Computed values

1. underdense amorphous InGaZnO4 of density 5.24 g/cm³, O atom (neighbours Ga at 1.91 Å (which has 4 O), Ga at 1.91 Å (4 O), In at 2.33 Å (5 O), In at 2.42 Å (6 O)), pristine, quenched model 5, 1 eV broadening, energies calibrated against the measured ZnO peak: r²SCAN with a full core hole (remark: not checked against measurements; a learned potential made the glass) O K-edge XANES peak height (absolute cross section, peak 1 of 2) 1.18 Mb, O K-edge XAS peak cross-section (peak 2 of 2) 0.75 Mb
2. amorphous In-Zn oxide (In:Zn = 1:5), O atom (neighbours Zn at 1.93 Å (which has 4 O), Zn at 1.96 Å (4 O), Zn at 2.00 Å (4 O), In at 2.15 Å (5 O)), defect-free, quenched sample 3, 1 eV broadening, energy scale calibrated to ZnO's measured peak: LAK with a full core hole on r²SCAN geometries (remark: not checked against measurements; a learned potential made the glass) O K-edge XANES peak height (absolute cross section, peak 1 of 5) 0.81 Mb, O K-edge XAS peak cross-section (peak 2 of 5) 0.87 Mb, peak absorption cross section σ_peak at the oxygen K edge (3rd peak out of 5) 1.01 Mb, O K-edge XAS intensity at the top of peak 4 of 5 (as a cross section) 0.52 Mb, O K-edge XAS intensity at the top of peak 5 of 5 (as a cross section) 0.47 Mb
3. amorphous In-Ga-Zn oxide (In:Ga:Zn = 1:3:2), O atom (neighbours Ga at 1.83 Å (which has 4 O), Ga at 1.86 Å (4 O), Zn at 1.99 Å (4 O)), defect-free, quenched sample 8, 1 eV broadening, energy scale calibrated to ZnO's measured peak: LAK with a full core hole on r²SCAN geometries (remark: not checked against measurements; a learned potential made the glass) O K-edge XANES peak height (absolute cross section, peak 1 of 3) 1.12 Mb, O K-edge XAS peak cross-section (peak 2 of 3) 0.89 Mb, peak absorption cross section σ_peak at the oxygen K edge (3rd peak out of 3) 0.47 Mb
4. amorphous In-Ga-Zn oxide (In:Ga:Zn = 2:1:2), O atom (neighbours Ga at 1.89 Å (which has 4 O), Ga at 1.90 Å (5 O), In at 2.33 Å (6 O), In at 2.48 Å (6 O)), defect-free, quenched sample 7, 1 eV broadening, energy scale calibrated to ZnO's measured peak: r²SCAN with a full core hole (remark: not checked against measurements; a learned potential made the glass) O K-edge XANES peak height (absolute cross section, peak 1 of 2) 1.41 Mb, O K-edge XAS peak cross-section (peak 2 of 2) 0.88 Mb
5. amorphous oxide of In and Ga in the atomic ratio 1:5, O atom (neighbours Ga at 1.88 Å (which has 4 O), Ga at 1.98 Å (6 O), Ga at 2.00 Å (5 O), Ga at 2.30 Å (5 O)), pristine, quenched model 1, 1 eV broadening, energies calibrated against the measured ZnO peak: LAK with a full core hole on r²SCAN geometries (remark: not checked against measurements; a learned potential made the glass) O K-edge XANES peak height (absolute cross section, peak 1 of 3) 1.51 Mb, O K-edge XAS peak cross-section (peak 2 of 3) 0.91 Mb, peak absorption cross section σ_peak at the oxygen K edge (3rd peak out of 3) 0.62 Mb
6. amorphous oxide of In and Zn in the atomic ratio 1:2, O atom (of a hydroxyl; neighbours In at 2.10 Å (which has 6 O), Zn at 2.11 Å (4 O), Zn at 2.43 Å (5 O); H at 0.968 Å; 0.97 Å from the defect) at interstitial H (charge +1; as a hydroxyl; nearest metals Zn at 2.5 Å, In at 2.6 Å, Zn at 2.6 Å, Zn at 2.6 Å and In at 3.0 Å), broadening of 1 eV, energy axis shifted so the ZnO peak matches experiment: r²SCAN with a full core hole (remark: not checked against measurements; a learned potential made the glass; includes a lasting rearrangement of the glass) O K-edge XANES peak height (absolute cross section, peak 1 of 3) 1.51 Mb, O K-edge XAS peak cross-section (peak 2 of 3) 0.79 Mb, peak absorption cross section σ_peak at the oxygen K edge (3rd peak out of 3) 0.61 Mb
7. amorphous-phase Ga2O3, O atom (neighbours Ga at 1.82 Å (which has 5 O), Ga at 1.90 Å (5 O), Ga at 1.95 Å (5 O)), pristine, quenched model 3, 1 eV broadening, energies calibrated against the measured ZnO peak: LAK with a full core hole on r²SCAN geometries (remark: not checked against measurements; a learned potential made the glass) O K-edge XANES peak height (absolute cross section, peak 1 of 4) 0.97 Mb, O K-edge XAS peak cross-section (peak 2 of 4) 0.89 Mb, peak absorption cross section σ_peak at the oxygen K edge (3rd peak out of 4) 0.81 Mb, O K-edge XAS intensity at the top of peak 4 of 4 (as a cross section) 0.51 Mb
8. amorphous oxide of Ga and Zn in the atomic ratio 5:1, O atom (neighbours Ga at 1.84 Å (which has 4 O), Ga at 1.87 Å (4 O), Ga at 1.97 Å (5 O); 3.14 Å from the defect) at an O vacancy (charge +2; the missing O was bonded to 3 Ga; nearest metals Ga at 1.5 Å, Ga at 2.0 Å, Ga at 2.8 Å, Ga at 3.0 Å and Ga at 3.4 Å), broadening of 1 eV, energy axis shifted so the ZnO peak matches experiment: LAK with a full core hole on r²SCAN geometries (remark: not checked against measurements; a learned potential made the glass) O K-edge XANES peak height (absolute cross section, peak 1 of 3) 1.07 Mb, O K-edge XAS peak cross-section (peak 2 of 3) 0.94 Mb, peak absorption cross section σ_peak at the oxygen K edge (3rd peak out of 3) 0.93 Mb
9. amorphous oxide of Ga and Zn in the atomic ratio 1:2, O atom (neighbours Zn at 1.97 Å (which has 4 O), Zn at 1.99 Å (4 O), Ga at 2.06 Å (5 O), Zn at 2.11 Å (5 O); 2.62 Å from the defect) at an O vacancy (charge +2; the missing O was bonded to 4 Zn; nearest metals Zn at 2.2 Å, Zn at 2.6 Å, Zn at 3.0 Å, Ga at 3.1 Å and Zn at 3.2 Å), broadening of 1 eV, energy axis shifted so the ZnO peak matches experiment: r²SCAN with half a core hole (remark: not checked against measurements; a learned potential made the glass) O K-edge XANES peak height (absolute cross section, peak 1 of 3) 1.19 Mb, O K-edge XAS peak cross-section (peak 2 of 3) 0.82 Mb, peak absorption cross section σ_peak at the oxygen K edge (3rd peak out of 3) 0.60 Mb
10. amorphous oxide of Ga and Zn in the atomic ratio 1:5, O atom (neighbours Zn at 1.87 Å (which has 4 O), Zn at 1.91 Å (4 O), Zn at 1.93 Å (4 O)), pristine, quenched model 2, 1 eV broadening, energies calibrated against the measured ZnO peak: r²SCAN with a full core hole (remark: not checked against measurements; a learned potential made the glass) O K-edge XANES peak height (absolute cross section, peak 1 of 3) 0.77 Mb, O K-edge XAS peak cross-section (peak 2 of 3) 1.09 Mb, peak absorption cross section σ_peak at the oxygen K edge (3rd peak out of 3) 0.47 Mb
11. amorphous oxide of In and Zn in the atomic ratio 1:1, O atom (neighbours Zn at 1.98 Å (which has 4 O), Zn at 2.10 Å (4 O), In at 2.20 Å (6 O), In at 2.31 Å (5 O)), pristine, quenched model 5, 1 eV broadening, energies calibrated against the measured ZnO peak: LAK with a full core hole on r²SCAN geometries (remark: not checked against measurements; a learned potential made the glass) O K-edge XANES peak height (absolute cross section, peak 1 of 3) 1.13 Mb, O K-edge XAS peak cross-section (peak 2 of 3) 0.68 Mb, peak absorption cross section σ_peak at the oxygen K edge (3rd peak out of 3) 0.41 Mb
12. amorphous multicomponent oxide with In, Ga and Zn cations in a mole ratio of 2:1:1, O atom (neighbours Ga at 1.83 Å (which has 4 O), In at 2.19 Å (5 O), In at 2.21 Å (6 O), In at 2.58 Å (6 O)), pristine, quenched model 5, 1 eV broadening, energies calibrated against the measured ZnO peak: r²SCAN with half a core hole (remark: not checked against measurements; a learned potential made the glass) O K-edge XANES peak height (absolute cross section, peak 1 of 3) 0.93 Mb, O K-edge XAS peak cross-section (peak 2 of 3) 1.28 Mb, peak absorption cross section σ_peak at the oxygen K edge (3rd peak out of 3) 0.56 Mb
13. amorphous In-Ga-Zn oxide (In:Ga:Zn = 1:2:1), O atom (neighbours Ga at 1.82 Å (which has 4 O), Ga at 1.84 Å (5 O), Ga at 2.08 Å (5 O)), defect-free, quenched sample 6, 1 eV broadening, energy scale calibrated to ZnO's measured peak: r²SCAN with half a core hole (remark: not checked against measurements; a learned potential made the glass) O K-edge XANES peak height (absolute cross section, peak 1 of 2) 1.25 Mb, O K-edge XAS peak cross-section (peak 2 of 2) 0.51 Mb
14. amorphous In-Ga-Zn oxide (In:Ga:Zn = 3:2:1), O atom (neighbours Ga at 1.88 Å (which has 4 O), Ga at 2.01 Å (5 O), In at 2.13 Å (5 O), In at 2.45 Å (5 O); 3.39 Å from the defect) at an O vacancy (charge 0; the missing O was bonded to 1 In, 1 Ga and 2 Zn; nearest metals In at 1.7 Å, Zn at 1.9 Å, Zn at 2.2 Å, Ga at 2.6 Å and In at 3.6 Å), 1 eV broadening, energy scale calibrated to ZnO's measured peak: r²SCAN with a full core hole (remark: not checked against measurements; a learned potential made the glass; includes a lasting rearrangement of the glass) O K-edge XANES peak height (absolute cross section, peak 1 of 3) 1.25 Mb, O K-edge XAS peak cross-section (peak 2 of 3) 0.99 Mb, peak absorption cross section σ_peak at the oxygen K edge (3rd peak out of 3) 0.37 Mb
15. amorphous oxide of Ga and Zn in the atomic ratio 1:1, O atom (neighbours Ga at 1.89 Å (which has 5 O), Ga at 1.91 Å (5 O), Zn at 2.09 Å (4 O), Zn at 2.32 Å (5 O); 3.71 Å from the defect) at an O vacancy (charge +2; the missing O was bonded to 1 Ga and 3 Zn; nearest metals Ga at 2.1 Å, Zn at 2.7 Å, Zn at 2.8 Å, Zn at 2.9 Å and Ga at 3.2 Å), broadening of 1 eV, energy axis shifted so the ZnO peak matches experiment: LAK with a full core hole on r²SCAN geometries (remark: not checked against measurements; a learned potential made the glass; includes a lasting rearrangement of the glass) O K-edge XANES peak height (absolute cross section, peak 1 of 2) 1.24 Mb, O K-edge XAS peak cross-section (peak 2 of 2) 0.64 Mb
16. amorphous multicomponent oxide with In, Ga and Zn cations in a mole ratio of 1:1:2, O atom (neighbours Ga at 1.85 Å (which has 4 O), Zn at 1.90 Å (4 O), Ga at 1.93 Å (3 O); 3.07 Å from the defect) at an O vacancy (charge 0; the missing O was bonded to 1 Ga and 2 Zn; nearest metals Zn at 1.6 Å, Ga at 1.6 Å, Zn at 2.1 Å, Zn at 3.3 Å and Ga at 3.3 Å), broadening of 1 eV, energy axis shifted so the ZnO peak matches experiment: r²SCAN with a full core hole (remark: not checked against measurements; a learned potential made the glass; includes a lasting rearrangement of the glass) O K-edge XANES peak height (absolute cross section, peak 1 of 2) 1.14 Mb, O K-edge XAS peak cross-section (peak 2 of 2) 0.86 Mb
17. amorphous In-Ga oxide (In:Ga = 2:1), O atom (neighbours In at 2.03 Å (which has 4 O), In at 2.04 Å (4 O), In at 2.12 Å (6 O); 1.82 Å from the defect) at an O vacancy (charge +2; the missing O was bonded to 3 In and 1 Ga; nearest metals In at 2.3 Å, Ga at 2.4 Å, In at 2.5 Å, In at 3.2 Å and Ga at 3.5 Å), 1 eV broadening, energy scale calibrated to ZnO's measured peak: LAK with a full core hole on r²SCAN geometries (remark: not checked against measurements; a learned potential made the glass) O K-edge XANES peak height (absolute cross section, peak 1 of 2) 1.16 Mb, O K-edge XAS peak cross-section (peak 2 of 2) 0.65 Mb
18. amorphous In-Ga-Zn oxide (In:Ga:Zn = 1:3:6), O atom (of a hydroxyl; neighbours Ga at 1.89 Å (which has 4 O), Zn at 2.10 Å (5 O), Zn at 2.21 Å (4 O); H at 0.977 Å; 0.98 Å from the defect) at interstitial H (charge +1; as a hydroxyl; nearest metals Zn at 2.3 Å, Ga at 2.5 Å, Ga at 2.6 Å, Zn at 2.7 Å and Ga at 3.1 Å), 1 eV broadening, energy scale calibrated to ZnO's measured peak: LAK with a full core hole on r²SCAN geometries (remark: not checked against measurements; a learned potential made the glass) height of the only peak in the O K-edge absorption cross-section 1.60 Mb
19. amorphous oxide of In and Zn in the atomic ratio 2:1, O atom (neighbours Zn at 1.99 Å (which has 4 O), In at 2.03 Å (5 O), In at 2.09 Å (6 O), In at 2.23 Å (6 O)), pristine, quenched model 6, 1 eV broadening, energies calibrated against the measured ZnO peak: LAK with a full core hole on r²SCAN geometries (remark: not checked against measurements; a learned potential made the glass) O K-edge XANES peak height (absolute cross section, peak 1 of 3) 0.85 Mb, O K-edge XAS peak cross-section (peak 2 of 3) 0.88 Mb, peak absorption cross section σ_peak at the oxygen K edge (3rd peak out of 3) 0.68 Mb
20. amorphous multicomponent oxide with In, Ga and Zn cations in a mole ratio of 1:4:1, O atom (neighbours Ga at 1.91 Å (which has 6 O), Zn at 1.99 Å (5 O), In at 2.10 Å (6 O)), pristine, quenched model 4, 1 eV broadening, energies calibrated against the measured ZnO peak: r²SCAN with half a core hole (remark: not checked against measurements; a learned potential made the glass) O K-edge XANES peak height (absolute cross section, peak 1 of 4) 0.85 Mb, O K-edge XAS peak cross-section (peak 2 of 4) 0.92 Mb, peak absorption cross section σ_peak at the oxygen K edge (3rd peak out of 4) 1.01 Mb, O K-edge XAS intensity at the top of peak 4 of 4 (as a cross section) 0.40 Mb
21. amorphous multicomponent oxide with In, Ga and Zn cations in a mole ratio of 5:1:6, O atom (neighbours Zn at 2.19 Å (which has 6 O), In at 2.19 Å (6 O), In at 2.22 Å (6 O), In at 2.27 Å (6 O)), pristine, quenched model 7, 1 eV broadening, energies calibrated against the measured ZnO peak: LAK with a full core hole on r²SCAN geometries (remark: not checked against measurements; a learned potential made the glass) O K-edge XANES peak height (absolute cross section, peak 1 of 2) 1.00 Mb, O K-edge XAS peak cross-section (peak 2 of 2) 0.79 Mb
22. amorphous In-Ga-Zn oxide (In:Ga:Zn = 2:3:1), O atom (neighbours Ga at 1.85 Å (which has 4 O), Zn at 2.02 Å (4 O), Ga at 2.15 Å (6 O), In at 2.17 Å (5 O); 3.77 Å from the defect) at an O vacancy (charge +2; the missing O was bonded to 1 In, 2 Ga and 1 Zn; nearest metals In at 2.0 Å, Ga at 2.0 Å, Zn at 2.2 Å, Ga at 2.4 Å and Ga at 3.4 Å), 1 eV broadening, energy scale calibrated to ZnO's measured peak: LAK with a full core hole on r²SCAN geometries (remark: not checked against measurements; a learned potential made the glass; includes a lasting rearrangement of the glass) O K-edge XANES peak height (absolute cross section, peak 1 of 2) 1.40 Mb, O K-edge XAS peak cross-section (peak 2 of 2) 0.46 Mb
23. amorphous multicomponent oxide with In, Ga and Zn cations in a mole ratio of 2:1:3, O atom (of a hydroxyl; neighbours Ga at 1.98 Å (which has 4 O), Zn at 2.25 Å (5 O), In at 2.29 Å (6 O); H at 0.975 Å; 0.97 Å from the defect) at interstitial H (charge +1; as a hydroxyl; nearest metals Ga at 2.4 Å, Zn at 2.6 Å, Zn at 2.7 Å, In at 2.7 Å and Ga at 3.0 Å), broadening of 1 eV, energy axis shifted so the ZnO peak matches experiment: r²SCAN with a full core hole (remark: not checked against measurements; a learned potential made the glass) O K-edge XANES peak height (absolute cross section, peak 1 of 2) 1.53 Mb, O K-edge XAS peak cross-section (peak 2 of 2) 1.12 Mb
24. amorphous multicomponent oxide with In, Ga and Zn cations in a mole ratio of 1:1:4, O atom (neighbours Zn at 1.93 Å (which has 4 O), Zn at 1.98 Å (5 O), Zn at 1.99 Å (4 O), Zn at 2.10 Å (5 O)), pristine, quenched model 5, 1 eV broadening, energies calibrated against the measured ZnO peak: LAK with a full core hole on r²SCAN geometries (remark: not checked against measurements; a learned potential made the glass) O K-edge XANES peak height (absolute cross section, peak 1 of 2) 1.22 Mb, O K-edge XAS peak cross-section (peak 2 of 2) 0.80 Mb